{"compound": "Sn3Ge3Si", "space_group": "Cm", "method": "GGA-PBEsol", "B0 [GPa]": 56}
{"compound": "Sc2RhGa3", "space_group": "P63/mmc", "method": "GGA-PBEsol", "V/N [A^3/atom]": 16.3}
{"compound": "palladium gold tin antimonide (Pd2AuSnSb)", "space_group": "P3m1", "system": "point defect V_Sb^0, 30-atom cell", "method": "r2SCAN+SOC", "mean density of states in a window of roughly ±0.4 eV centred on EF [states/eV per atom]": 0.355}
{"compound": "SiGeO4 (010)", "space_group": "Cmmm", "system": "6.1 Å film", "method": "HSE06@PBE", "calculated band gap [eV]": 4.37}
{"compound": "BeZn4Te5", "space_group": "R3m", "system": "Ga substituting for Zn (site 3 of 4), 1 in 16", "method": "GGA-PBEsol", "remark": "doubtful: the moment doesn't fit the electron count, so bands are partly filled on this k-mesh", "net spin magnetization integrated over the cell [μB]": 0.556, "largest atomic spin magnetic moment [μB]": 0.123}
{"compound": "Sb2S2Se", "space_group": "C2/m", "system": "point defect As_S (3-fold site), 1 in 12", "method": "rev-vdW-DF2", "remark": "doubtful: it includes the strain energy of another functional's geometry", "ΔE_sub [eV]": 1.23}
{"compound": "yttrium tin silicide (YSnSi)", "space_group": "Fdd2", "method": "GGA-PBEsol", "V/N [A^3/atom]": 23.4}
{"compound": "MgZn2SSe2", "space_group": "I-4m2", "method": "r2SCAN-L", "remark": "doubtful: it includes the strain energy of another functional's geometry", "E_f [eV per atom]": -1.02}
{"compound": "calcium copper oxide (CaCu7O12)", "space_group": "Im-3", "system": "point defect H_i^0, 40-atom cell", "method": "r2SCAN+D3(BJ)-ATM", "mean density of states in a window of roughly ±0.4 eV centred on EF [states/eV per atom]": 0.366}
{"compound": "Ti-Cr-Ir compound Ti2CrIr", "space_group": "P4/mmm", "system": "point defect Mn_Cr, 12.5% Mn", "method": "GGA-PBEsol", "cell length a [angstrom]": 4.299, "lattice parameter c [angstrom]": 3.007, "average distance from the impurity site to the 8 nearest atoms [angstrom]": 2.610, "change in average atomic volume [%]": -0.162}
{"compound": "thortveitite-type In2Ge2O7", "measured": "band gap 4.43 eV", "method": "DD-r2SCANH", "calculated maximum bandgap in the neighbourhood of the Fermi energy [eV]": 5.254, "calculated energy gap between occupied and unoccupied states [eV]": 5.254}
{"compound": "Fe-Pt compound FePt8", "space_group": "I4/mmm", "method": "MACE-MPA-0 (machine-learned potential)", "E_f [eV per atom]": -0.12}
{"compound": "CsSnTe2S", "space_group": "P-1", "method": "GGA-PBEsol", "polycrystalline shear modulus in the Voigt-Reuss-Hill approximation [GPa]": 5.96, "E_Hill [GPa]": 15.55, "ν (Hill average)": 0.304}
{"compound": "La-Pt-Ni-Sn compound La3Pt2NiSn3", "space_group": "P-62m", "system": "(10-10) face, 6.6 Å film", "method": "r2SCAN+rVV10", "work function φ [eV]": 2.75}
{"compound": "copper zinc telluride (Cu3ZnTe4)", "space_group": "P-43m", "system": "point defect Cu_Te^0, 32-atom cell, from the pure elements", "method": "r2SCAN+D4", "defect formation enthalpy ΔHf [eV]": 2.40}
{"compound": "Al5PSb2As2", "space_group": "Cm", "method": "SCAN", "CBM effective mass [m_0]": 0.34}
{"compound": "ytterbium cerium selenide (YbCeSe3)", "space_group": "Cmcm", "system": "(110) face, 7.6 Å film", "method": "GGA-PBEsol", "electron affinity χ [eV]": 4.59}
{"compound": "La5Ga4Al", "space_group": "P4/mmm", "system": "(101) surface, 10.9 Å film", "method": "HSE06", "mean density of states in a window of roughly ±0.2 eV centred on EF [states/eV per atom]": 0.603}
{"compound": "gamma-PbGe4O9", "system": "point defect V_Ge^0 (site 1 of 3), 28-atom cell, from the pure elements", "method": "LDA", "remark": "doubtful: it includes the strain energy of another functional's geometry", "defect formation enthalpy ΔHf [eV]": 11.60}
{"compound": "Na3Mn2SbO6", "space_group": "C2/m", "system": "point defect V_Mn^0, 48-atom cell", "method": "HISS", "calculated maximum bandgap in the neighbourhood of the Fermi energy [eV]": 3.001, "calculated energy gap between occupied and unoccupied states [eV]": 3.001, "net spin magnetization integrated over the cell [μB]": 3, "largest atomic spin magnetic moment [μB]": 4.472}
{"compound": "IrCu8", "space_group": "I4/mmm", "system": "(100) surface, 7.6 Å film", "method": "HSE06", "calculated band gap [eV]": 0.00}
{"compound": "TmSeO3Cl (010)", "space_group": "Pnma", "system": "10.3 Å film", "method": "GGA-PBEsol", "mean NN distance [angstrom]": 1.949, "separation of the film's two opposite outermost atomic planes [angstrom]": 9.412, "smallest interatomic separation [angstrom]": 1.683}
{"compound": "HfSn2S5Se", "space_group": "Cm", "method": "LDA", "CBM effective mass [m_0]": 0.82}
{"compound": "La-Y-Pt compound LaYPt2", "space_group": "Amm2", "system": "(010) face, 3.8 Å film", "method": "HISS", "mean density of states in a window of roughly ±0.2 eV centred on EF [states/eV per atom]": 0.516}